formula & symmetry & system & functional & remark & result \\
\hline
HfO2 & Pca21 & W on Hf's site, net spin 1 μB at charge +1 and 2 μB at charge 0 & r2SCAN + one-dimensional multiphonon theory with HSE06 coupling & other routes probably dominate; such values missed their lab check badly, and real capture can be far faster & direct multiphonon capture cross-section at 300 K (electron capture at charge +1) 6.7e-19 cm² \\
amorphous LaAlO$_{3}$ network & - & reaction La-O + H2 → La-H + H-O of one molecule with one La-O bond, single site chosen for a low-energy product: bond length 2.22 Å, La under attack bound to 6 O, departing O bound to 3 La with angles of 118° and 127° to that bond & rev-vdW-DF2 on r2SCAN+rVV10 geometries & not checked against measurements; a learned potential made the glass; the search is unsure in glasses with a metal & energy of the molecule beside the bond before it reacts (relative to the free gas and the empty glass) 0.13 eV \\
amorphous indium gallium zinc oxide with an atomic ratio of In:Ga:Zn = 4:1:1 & - & Zn atom (bonded to 4 O; 3.96 Å from the defect) at an O vacancy holding one H (charge +1; as H on metal; the missing O was bonded to 2 In and 1 Ga; nearest metals Ga at 1.7 Å, In at 2.4 Å, In at 2.6 Å, In at 3.3 Å and In at 3.6 Å) & r²SCAN & not checked against measurements; a learned potential made the glass; without the cell's charged background, about 0.2 eV higher per unit of positive charge; with the core hole its sign may differ & initial-state Zn 1s binding-energy shift (relative to its element's mean in the defect-free film) -0.17 eV; initial-state Zn 1s binding-energy shift (relative to the same atom without the defect) -0.06 eV \\
TiSi2 & Cmcm & interstitial I, most stable site, I takes a site of Si and pushes that atom out, I next to 6 Ti and 9 Si, host Si displaced off the lattice sites, I taken from HI with release of H2 & r²SCAN & not checked against measurements; the lowest interstitial has a host atom off its site, which may take a high barrier to reach; the small cell strains the interstitial, raising its energy & solution energy (without zero-point energy) 8.80 eV; solution energy (with zero-point energy) 8.82 eV \\